Computed values

Within PBEsol, HfTa2ZrNbC5 (space group Imm2) is found to have a formation energy per atom of -0.81 eV atom⁻¹.

orthorhombic WTe<sub>2</sub> (space group Pmn2<sub>1</sub>, no. 31) was studied in MACE-MPA-0 (machine-learned potential) (remark: doubtful: it includes the strain energy of another functional's geometry), where its formation energy per atom equals -0.11 eV atom⁻¹. As measured, it has a formation enthalpy of -38 kJ/mol (single crystal, 298.15 K, fluorine combustion calorimetry).